Calculated properties

formula	system	method	remark	electric quadrupole coupling constant C_Q of the O-17 nucleus [MHz]	η (EFG)
InGaZnO₄ (amorphous, quench rate = 3 K/ps)	O atom (bonded to 1 In and 2 Zn; 1.68 Å from the defect) at interstitial H (charge +1; as a hydroxyl; nearest metals Zn at 2.4 Å, Zn at 2.4 Å, In at 2.6 Å, Zn at 2.7 Å and In at 2.9 Å)	r2SCAN	such values missed their lab check; a learned potential made the glass	-3.49	0.87